Within DD-RSH-CAM with spin-orbit coupling, montroydite (HgO) is found to have a calculated excess of the least direct gap over the band gap by DD-RSH-CAM of 0.00 eV.
HfVSi in I4/mmm, #139 was studied in r²SCAN, where its density equals 8.99 g/cm³, its energy above competing phases equals 20 meV/atom, its cohesive energy equals 6.00 eV/atom and its states at Fermi level equals 0.46 per eV per atom.
Within r²SCAN+U, MnGa4O8 in C2/m, #12 is found to have a volume of 10.9 Å³/atom.
Within GGA-PBE, TaNiB in Cmcm, #63 is found to have a calculated band gap of 0.00 eV.